Formula  Functional  Shortest bond from adsorbate Hf to surface Si [Å]  Shortest bond from adsorbate Hf to surface Hf [Å]  Shortest bond from adsorbate Br to surface Hf [Å]  Longest Hf-Br bond length within the adsorbate [Å]
adsorbed HfBr₂ on the silicon-terminated (210) surface of HfSi (indexed with b < c < a)  rev-vdW-DF2  2.55  3.06  2.84  2.59